Compound, System, Theory, Remark, Peak absorption cross section at the oxygen K edge (1st peak out of 2) [Mb], O K-edge XAS intensity at the top of peak 2 of 2 (as a cross section) [Mb]
InGaZnO4 (amorphous), "O atom (neighbours Ga at 1.79 Å (which has 4 O), Zn at 1.91 Å (4 O), Zn at 1.93 Å (4 O)), pristine, quenched model 5, 1 eV broadening, energies calibrated against the measured ZnO peak", r²SCAN with a full core hole, not checked against measurements; a learned potential made the glass, 1.02, 1.06